* TaNb2Mo5 (I4/mmm): DFT (PBEsol) resistivity ρ at 300 K 4 uOhm cm